Simulation summary

Q: What does SG4 give for the neutral Ti vacancy (14-fold site) in Ti2Ni2Cu2InAl [P-4m2, tetragonal] (periodic cell with 32 atoms)?
A: The DOS within ~0.4 eV of E_F is 0.567 states/eV per atom.

Q: What does PET-OMat-S (machine-learned potential) give for YRuSn2 [Cmcm, orthorhombic]?
A: The G_H is 37.39 GPa, the Hill-averaged Young's modulus is 99.05 GPa, the polycrystalline Poisson's ratio ν (Hill average) is 0.324, the longitudinal acoustic velocity (polycrystalline average) is 4.223 km/s, the v_t (polycrystal) is 2.153 km/s and the Debye temperature (elastic) is 256.3 K.

Q: What does r2SCAN give for SnGe2 [I-4m2, tetragonal]?
A: The mean atomic volume is 26.8 Å³ per atom.

Q: What does r²SCAN+rVV10 give for O replacing N (site 1 of 6) in HfZr4TiN6 [P3m1, trigonal] (sublattice concentration 1/18)?
A: The DOS within ~0.4 eV of E_F is 0.333 states/eV per atom.

Q: What does PBEsol give for K3BAs2(110) [C2/c, monoclinic] (slab thickness = 6.3 Å)?
A: The ionization energy is 2.99 eV.

Q: What does LDA give for CaMg3(10-11) [P6_3/mmc, hexagonal] (slab thickness = 11.8 Å)?
A: The calculated electronic band gap is 0.00 eV.

Q: What does r2SCAN give for MnNb2Ge [Ama2, orthorhombic] (remark: doubtful: a missing or small moment may come from starting with too little spin, or none)?
A: The formation energy per atom is -0.14 eV atom⁻¹.

Q: What does HSE03 give for the neutral Cr vacancy in CeCr2CSi2 [P4/mmm, tetragonal] (periodic cell with 24 atoms)?
A: The DOS within ~0.4 eV of E_F is 0.505 states/eV per atom.

Q: What does HSE06 give for a neutral C vacancy (site 1 of 8) in Ta4MoSi3C8 [P3m1] (48-atom cell)?
A: The DOS within ~0.4 eV of E_F is 0.345 states/eV per atom.

Task: estimate the PBEsol result for the (010) surface of CuVO3 [Cm] (9.4 Å film).
Answer: ionization energy 4.88 eV

Task: estimate the r2SCAN result for the (11-20) surface of CaBi2O6 [P-31m] (5.5 Å film).
Answer: calculated electronic band gap 1.23 eV

Task: estimate the PBEsol+DMFT result for CuZnCr4S8 [I-4m2].
Answer: maximum long-time d-shell magnetic moment in the paramagnetic phase 3.040 μ_B and largest instantaneous d-shell magnetic moment 3.280 μ_B

Q: What does r²SCAN+SOC give for the (110) surface of PtZnIn [F-43m] (6.5 Å film)?
A: The DOS within ~0.2 eV of E_F is 0.463 states/eV per atom.

Q: What does PET-OMat-S (machine-learned potential) give for a neutral Hf-on-Zr antisite in HfZrO2Se2 [Pmm2, orthorhombic] (24-atom supercell, referenced to the pure elements)?
A: The energy of formation is -0.10 eV.

Q: What does SevenNet-l3i5 (machine-learned potential) give for Al replacing Mg (site 2 of 3) in Mg5RhCu4 [P4/mmm, tetragonal] (sublattice concentration 1/20)?
A: The energy of substitution is -0.51 eV.

Q: What does HSE06+D3 give for a freestanding sheet of PdSe6I2 [P-1, triclinic] (3-layer)?
A: The mean distance to the closest neighbouring atom is 2.412 Å, the thickness d from the bottommost to the topmost atom is 17.64 Å and the mean spacing of neighbouring layers is 6.746 Å.